{"formula": "amorphous hydrogenated silicon carbonitride (a-SiCN:H) containing 39 at.% hydrogen (Si36N22C28H54 model)", "case": "reaction Si-N + HCl → Si-Cl + H-N of one molecule with one Si-N bond, one site selected as typical, initial bond length 1.77 Å, attacked Si linked to 3 N and 1 C, leaving-group N to 3 Si at 118° and 122° to the bond being broken", "xc": "PBE0-D3(BJ) on r²SCAN+rVV10 geometries", "remark": "not checked against measurements; the glass is a bond-switching model; the molecule is no longer intact at the start", "insertion energy of the intact molecule from the gas phase to a site beside the bond in the empty glass [eV]": -0.51}
{"formula": "organosilicate glass (SiCOH) with two methyl groups to three Si (modelled as Si27C18O45H54)", "case": "reaction Si-CH3 + HF → Si-F + CH4 of one molecule with one Si-CH3 bond, at one 1.83 Å bond picked as typical, with the attacked Si bonded to 3 O and 1 C, and the leaving C to 3 H and 1 Si at angles of 108°, 111° and 113° to the bond", "xc": "rev-vdW-DF2 on r²SCAN+rVV10 geometries", "remark": "not checked against measurements; the glass is a bond-switching model", "insertion energy of the intact molecule from the gas phase to a site beside the bond in the empty glass [eV]": -0.34}
{"formula": "Si32P4O74 supercell representing PSG with Si/P = 8", "case": "reaction Si-O + HBr → Si-Br + H-O of one molecule with one Si-O bond, one site picked for a low-lying product, d(Si–O) = 1.63 Å, ∠Si–O–Si = 137°, attacked Si bound to 4 O, leaving O to 2 Si", "xc": "r²SCAN on r²SCAN+rVV10 geometries", "remark": "not checked against measurements; the glass is a bond-switching model", "insertion energy of the intact molecule from the gas phase to a site beside the bond in the empty glass [eV]": -0.15}
{"formula": "borophosphosilicate glass with a 3:2:14 molar ratio of boron to phosphorus to silicon (model composition Si28B6P4O75)", "case": "reaction Si-O + NH3 → Si-NH2 + H-O of one molecule with one Si-O bond, one site selected for low TS energy, d(Si–O) = 1.66 Å, ∠Si–O–P = 123°, attacked Si with 4 O neighbors, leaving O with 1 P and 1 Si", "xc": "r²SCAN on r²SCAN+rVV10 geometries", "remark": "not checked against measurements; the glass is a bond-switching model; other bonds change too; includes a lasting rearrangement of the glass", "insertion energy of the intact molecule from the gas phase to a site beside the bond in the empty glass [eV]": -0.37}